Simulation summary

## hexagonal BaFeO3, neutral barium monovacancy (V(Ba)) (site 1 of 2), 30-atom cell
PBEsol+DMFT results
largest long-lived d-shell local moment in the paramagnetic state: 4.498 μB
max. instantaneous d moment: 4.551 μB

## Ta5Sn, slab model of the (010) surface, about 14 Å thick ({110} on the underlying cubic axes), with V for the outermost Ta
PBEsol+DMFT results
largest long-lived d-shell local moment in the paramagnetic state: 2.265 μB
max. instantaneous d moment: 2.852 μB

## Mn7CdO12 in No. 204
PBEsol+DMFT results
largest long-lived d-shell local moment in the paramagnetic state: 3.948 μB
max. instantaneous d moment: 4.029 μB

## Co2PtNi in No. 123
PBEsol+DMFT results
largest long-lived d-shell local moment in the paramagnetic state: 1.201 μB
max. instantaneous d moment: 1.750 μB

## Ti2IrO5 in No. 12, neutral titanium monovacancy (V(Ti)) (site 1 of 2), 48-atom cell
PBEsol+DMFT results
largest long-lived d-shell local moment in the paramagnetic state: 0.608 μB
max. instantaneous d moment: 1.329 μB

## TiVMo2N4 in P-6m2
PBEsol+DMFT results
largest long-lived d-shell local moment in the paramagnetic state: 0.121 μB
max. instantaneous d moment: 1.681 μB

## Mn2PdAu3 in No. 65, neutral gold on the palladium site (Au(Pd)), 36-atom cell
PBEsol+DMFT results
largest long-lived d-shell local moment in the paramagnetic state: 3.973 μB
max. instantaneous d moment: 4.047 μB

## RuPt2 in No. 139, neutral ruthenium on the platinum site (Ru(Pt)), 27-atom cell
PBEsol+DMFT results
largest long-lived d-shell local moment in the paramagnetic state: 0.296 μB
max. instantaneous d moment: 1.616 μB

## Mo3VSe4Te4 in No. 1
PBEsol+DMFT results
largest long-lived d-shell local moment in the paramagnetic state: 0.426 μB
max. instantaneous d moment: 1.889 μB

## L12 NbRu3 in Pm-3m
PBEsol+DMFT results
largest long-lived d-shell local moment in the paramagnetic state: 0.165 μB
max. instantaneous d moment: 1.704 μB

## (001) wolframite-type FeMoO4 surface in No. 13, 4.9 Å film
PBEsol+DMFT results
largest long-lived d-shell local moment in the paramagnetic state: 3.797 μB
max. instantaneous d moment: 3.830 μB

## La2NiPtO6 in No. 12, copper on the nickel site (Cu(Ni)), 1 in 4
PBEsol+DMFT results
remark: not the ground state
largest long-lived d-shell local moment in the paramagnetic state: 1.807 μB
max. instantaneous d moment: 1.867 μB

## CoIn6Bi2 in No. 189
PBEsol+DMFT results
largest long-lived d-shell local moment in the paramagnetic state: 0.299 μB
max. instantaneous d moment: 1.440 μB
m*/m_band: 1.200

## Ti4Hf3C3N4 in No. 107
PBEsol+DMFT results
largest long-lived d-shell local moment in the paramagnetic state: 0.106 μB
max. instantaneous d moment: 1.484 μB

## ZrRhCuSi2 in No. 119, silver on the copper site (Ag(Cu)), 1 in 5
PBEsol+DMFT results
largest long-lived d-shell local moment in the paramagnetic state: 0.061 μB
max. instantaneous d moment: 1.131 μB

## Ta2Ru in I4/mmm
PBEsol+DMFT results
largest long-lived d-shell local moment in the paramagnetic state: 0.158 μB
max. instantaneous d moment: 1.517 μB
m*/m_band: 1.132

## Pd4Ag in No. 71
PBEsol+DMFT results
largest long-lived d-shell local moment in the paramagnetic state: 0.134 μB
max. instantaneous d moment: 0.710 μB
m*/m_band: 1.244

## CoPt9Sn2 in No. 123
PBEsol+DMFT results
remark: not the ground state
largest long-lived d-shell local moment in the paramagnetic state: 1.815 μB
max. instantaneous d moment: 1.953 μB

## Co3Sn2 in No. 166, neutral cobalt on the tin site (Co(Sn)) (6-fold site), 30-atom cell
PBEsol+DMFT results
remark: doubtful: the result may have an error that comes from the set-up or the analysis
largest long-lived d-shell local moment in the paramagnetic state: 0.929 μB
max. instantaneous d moment: 1.688 μB

## Ti8C5 in No. 166, chlorine on the carbon site (Cl(C)) (site 2 of 3), 5% Cl
PBEsol+DMFT results
largest long-lived d-shell local moment in the paramagnetic state: 0.099 μB
max. instantaneous d moment: 1.579 μB

## Cr2TiZr2N5 in R3m
PBEsol+DMFT results
remark: not the ground state
largest long-lived d-shell local moment in the paramagnetic state: 1.905 μB
max. instantaneous d moment: 2.446 μB

## Ta3CrAl2C2 in No. 156, neutral carbon on the aluminum site (C(Al)) (15-fold site), 32-atom cell
PBEsol+DMFT results
largest long-lived d-shell local moment in the paramagnetic state: 0.472 μB
max. instantaneous d moment: 2.031 μB

## TiNb3Mo4 in No. 47
PBEsol+DMFT results
largest long-lived d-shell local moment in the paramagnetic state: 0.137 μB
max. instantaneous d moment: 1.766 μB

## HfTiAu8Zn6 in No. 65
PBEsol+DMFT results
largest long-lived d-shell local moment in the paramagnetic state: 0.395 μB
max. instantaneous d moment: 1.688 μB
m*/m_band: 1.132

## Ru2Ir3Zn in P4/mmm, Mn substituting for Ru, 25% Mn
PBEsol+DMFT results
largest long-lived d-shell local moment in the paramagnetic state: 1.387 μB
max. instantaneous d moment: 2.465 μB

## Ba3Mn2CoO9 in No. 160
PBEsol+DMFT results
largest long-lived d-shell local moment in the paramagnetic state: 2.916 μB
max. instantaneous d moment: 3.137 μB

## CoNi3Cu2Al6 in No. 99, gold on the nickel site (Au(Ni)) (site 2 of 3), 8.33% Au
PBEsol+DMFT results
largest long-lived d-shell local moment in the paramagnetic state: 0.296 μB
max. instantaneous d moment: 1.339 μB

## Ti5Ru4Al in P4/mmm
PBEsol+DMFT results
largest long-lived d-shell local moment in the paramagnetic state: 0.141 μB
max. instantaneous d moment: 1.615 μB
m*/m_band: 1.173

## Ta2O5 in No. 59, rhodium on the tantalum site (Rh(Ta)), 12.5% Rh
PBEsol+DMFT results
largest long-lived d-shell local moment in the paramagnetic state: 1.022 μB
max. instantaneous d moment: 1.644 μB

## (001) Pd5Ni4 surface in No. 71, 10.8 Å film
PBEsol+DMFT results
largest long-lived d-shell local moment in the paramagnetic state: 0.956 μB
max. instantaneous d moment: 1.056 μB

## MgCo in No. 227, neutral cobalt monovacancy (V(Co)) (site 2 of 2), 24-atom cell
PBEsol+DMFT results
largest long-lived d-shell local moment in the paramagnetic state: 0.773 μB
max. instantaneous d moment: 1.544 μB

## SrFe2OSe2 in Pmmn, Ca substituting for Sr, 1 in 4
PBEsol+DMFT results
remark: not the ground state
largest long-lived d-shell local moment in the paramagnetic state: 3.791 μB
max. instantaneous d moment: 3.825 μB